First-principles data

Within r2SCAN meta-GGA, Ti₄V₃N₇ (space group C2/m, no. 12) is found to have a volume of 9 Å³/atom.